First-principles data

Crystal & Symmetry & Case & Theory & Remark & Surface energy per unit area [J m⁻²] \\
\hline
Sb1 Sc3 Se2 & C2/c, #15 & (010) facet, film thickness 5.9 Å & r²SCAN & - & 0.92 \\
HfTiCu & I4mm & (110) surface, 10.7 Å film & r²SCAN+D3(BJ)+SOC & doubtful: it includes the strain energy of another functional's geometry & 2.47 \\
Mo6 Nb3 W1 & P2$_1$/m, #11 & (010) facet, film thickness 4.5 Å & r²SCAN & - & 2.90 \\
orthorhombic Ti$_3$Sn & - & (110) facet, film thickness 5.0 Å & PET-OMAD-S (machine-learned potential) & - & 1.56 \\
TiMoC & R3m & (11-20) surface, 9.1 Å film & r²SCAN & - & 3.17 \\
sodium zinc arsenate & I$\bar{4}$, #82 & (100) facet, film thickness 5.1 Å & GGA-PBEsol & - & 0.35 \\
Ba1 Co2 F6 & P$\bar{3}$1m, #162 & (11$\bar{2}$0) facet, film thickness 10.6 Å & r²SCAN+rVV10 & doubtful: it includes the strain energy of another functional's geometry & 0.62 \\
Al3 Ge2 Sc3 Zn1 & P$\bar{6}$2m, #189 & (10$\bar{1}$0) facet, film thickness 17.6 Å & HSE & doubtful: it includes the strain energy of another functional's geometry & 1.20 \\
Al1 Ga8 Pd6 & R$\bar{3}$, #148 & (10$\bar{1}$1) facet, film thickness 11.7 Å & HSE & doubtful: it includes the strain energy of another functional's geometry & 1.30 \\
In4 Sc4 Y5 & I4/m, #87 & (101) facet, film thickness 8.8 Å & vdW-DF3-opt1 & doubtful: it includes the strain energy of another functional's geometry & 1.31 \\
S2 Sc2 Se1 & Immm, #71 & (100) facet, film thickness 3.7 Å & r²SCAN+SOC & doubtful: it includes the strain energy of another functional's geometry & 0.77 \\
half-Heusler CaAuBi & - & (110) facet, film thickness 19.4 Å & r²SCAN & - & 0.71 \\
Co2 Mo1 Ni1 & I$\bar{4}$m2, #119 & (100) facet, film thickness 5.3 Å & EAM (force field) & - & 1.96 \\
Ba1 Br2 H4 O2 & C2/c, #15 & (001) facet, film thickness 15.2 Å & HSE & - & 0.15 \\
Hf2 Mo1 Ru1 & P4/mmm, #123 & (110) facet, film thickness 4.6 Å & PET-OMat-S (machine-learned potential) & - & 1.91 \\
Ag2 S1 Te1 & Cmc2$_1$, #36 & (110) facet, film thickness 12.2 Å & GGA-PBEsol & - & 0.44 \\
C2 N2 Nb1 Zr3 & R$\bar{3}$m, #166 & (11$\bar{2}$0) facet, film thickness 4.8 Å & MACE-MPA-0 (machine-learned potential) & - & 2.82 \\
Hf4 Mg1 N5 & I4/m, #87 & (110) facet, film thickness 10.0 Å & HSE & doubtful: it includes the strain energy of another functional's geometry & 2.55 \\
O3 Sr1 Tc1 & C2/m, #12 & (100) facet, film thickness 6.1 Å & r²SCAN+D3(BJ)-ATM & - & 0.63 \\
Bi2 Ge2 Se5 & Cm, #8 & (010) facet, film thickness 8.6 Å & HSE & doubtful: it includes the strain energy of another functional's geometry & 0.18 \\
Ag1 I1 Te1 & C2/m, #12 & (110) facet, film thickness 11.7 Å & GGA-PBEsol & - & 0.32 \\
Al1 N1 Si1 Ti1 & P6$_3$mc, #186 & (10$\bar{1}$0) facet, film thickness 9.8 Å & DFT-LDA & doubtful: it includes the strain energy of another functional's geometry & 1.48 \\
Ge1 N1 Sc3 & P4/mbm, #127 & (101) facet, film thickness 7.1 Å & GGA-PBEsol & - & 1.69 \\
HfZr2MoC4 & C2/m & (010) surface, 4.8 Å film & GGA-PBEsol & - & 3.34 \\
Cr2 O6 Re1 & P4$_2$/mnm, #136 & (001) facet, film thickness 9.0 Å & vdW-DF-C09 & doubtful: it includes the strain energy of another functional's geometry & 1.87 \\
Ge3 Se1 Te2 & P3m1, #156 & (11$\bar{2}$0) facet, film thickness 8.2 Å & r²SCAN & - & 0.26 \\
In5 Ni1 Pd4 & P4/mmm, #123 & (110) facet, film thickness 9.0 Å & HSE & doubtful: it includes the strain energy of another functional's geometry & 0.91 \\
Ti3V & Cmcm & (110) surface, 10.8 Å film & HSE & doubtful: it includes the strain energy of another functional's geometry & 2.22 \\
Ag2InSe2S & Cc & (010) surface, 18.7 Å film & GGA-PBEsol & - & 0.41 \\
Sc2 Y3 & C2/c, #15 & (001) facet, film thickness 4.1 Å & r²SCAN & - & 1.24 \\
Ba5 Sb4 & Cmce, #64 & (001) facet, film thickness 18.0 Å & PET-OMat-S+D3(BJ) (machine-learned potential) & - & 0.51 \\
Ga2 N5 Sc3 & Immm, #71 & (010) facet, film thickness 4.4 Å & HISS & doubtful: it includes the strain energy of another functional's geometry & 1.06 \\